Computed values

compound	case	functional	remark	vacuum-aligned HOMO level of the starting slab [eV]	slab conduction band minimum (CBM) including surface states, relative to vacuum, before reaction [eV]
β-Si3N4(0001) with surface group densities of 6.0 nm⁻² for OH and 6.0 nm⁻² for NH	etch step (*N)2(*NH)Si(OH) + HF(g) → (*N)(*NH)SiF(OH) + *NH (HF breaking the Si-N back bond (to *N)), 1.50 nm² surface cell	r²SCAN+rVV10	one edge is a state of the slab's back; the surface is metastable, as it has a lower form	-6.62	-1.99